crystal & symmetry & case & method & result \\
\hline
Al1 Ni1 & Pm$\bar{3}$m & [1$\bar{1}$0]-oriented step edge on the (110) face, unreconstructed single-layer step, vicinal (2 2 $\bar{1}$) surface, terrace width 5.7 Å, second most stable edge termination in PBEsol at mid-range chemical potentials, lowest-coordinated atom Ni (CN 7), deficit of 0.5 Al atoms per period relative to bulk and terraces, for the Ni atom with CN 7 (cutoff 2.98 Å) & PBEsol & z − z$_{bulk}$ (z along the outward normal of the vicinal surface) -0.27 angstrom; average relative bond-length change Δd/d$_{bulk}$ -5.6 %; centre of the occupied d band (ε$_d$ − E$_F$) -1.57 eV \\
Co1 Si2 & - & type-B ledge (close-packed, with a triangular microfacet as its riser) on the (111)-oriented surface, cubic fluorite, unreconstructed, terrace termination: full Si-Co-Si layer, step height: one layer, vicinal plane: (110), terrace width: 4.3 Å, edge: second lowest in PBEsol energy at midpoint μ, least coordinated edge atom: Si (CN 3), Si excess over bulk and terraces: 1 per period, reported atom: Si (CN 9 within 2.76 Å) & PBEsol & z − z$_{bulk}$ (z along the outward normal of the vicinal surface) 0.00 angstrom; average relative bond-length change Δd/d$_{bulk}$ -1.5 % \\
Al1 Ru1 & Pm$\bar{3}$m & step (edge ∥ [011]) on the (100) surface (Al termination), unreconstructed, one layer high, from the vicinal (3 -1 1) surface with terraces 6.3 Å wide, second lowest-energy edge termination in PBEsol at midway chemical potentials, whose least coordinated atom is Al with 4 neighbours, with 1 more Al atom per period than the crystal and its terraces would have, for the Al atom with 9 neighbours within 3.09 Å & PBEsol & z − z$_{bulk}$ (z along the outward normal of the vicinal surface) -0.13 angstrom; average relative bond-length change Δd/d$_{bulk}$ -1.2 % \\
Mo (111) surface & Im$\bar{3}$m & surface relaxed with 1×1 periodicity, 15.5 Å slab terminated at a 0.91 Å interplanar gap, Mo lying 1.42 Å inward of the highest surface atom & r2SCAN & vertical shift from the bulk lattice site (positive towards the vacuum) 0.13 angstrom; lateral atomic relaxation from the bulk-truncated position 0.00 angstrom; Bader charge 0.15 e; closest Mo–Mo separation 2.669 angstrom \\
NiSi2 & - & B step (close-packed, with a triangular microfacet) on the (111) surface, fluorite structure, unreconstructed, terrace ending in a whole Si-Ni-Si layer, one layer high, from the vicinal (110) surface with terraces 4.4 Å wide, second lowest-energy edge termination in PBEsol at midway chemical potentials, whose least coordinated atom is Ni with 4 neighbours, with 1 fewer Si atom per period than the crystal and its terraces would have, for the Ni atom with 4 neighbours within 2.80 Å & PBEsol & z − z$_{bulk}$ (z along the outward normal of the vicinal surface) -0.15 angstrom; average relative bond-length change Δd/d$_{bulk}$ -4.7 %; centre of the occupied d band (ε$_d$ − E$_F$) -2.33 eV \\